* rhombohedral Sc6MoO12 [No. 148]: HSE volume 11 Å³ per atom
* tetragonal NbS2 [No. 136]: HSE density of states within about 0.2 eV of the Fermi level 0.415 states/eV per atom
* L21 TiFe2Al: r²SCAN (remark: doubtful: the run may have ended in a false, metastable or unconverged electronic or spin state) density of states within about 0.2 eV of the Fermi level 1.020 states/eV per atom, mean Fermi velocity 2.786 10⁵ m/s, spin polarisation near the Fermi level -55.83 %, largest spin moment on one atom 2.251 μB
* monoclinic Te2PtS6 [No. 12], uniaxially strained by -0.75% along [010]: r²SCAN+D3(BJ) volume 24 Å³ per atom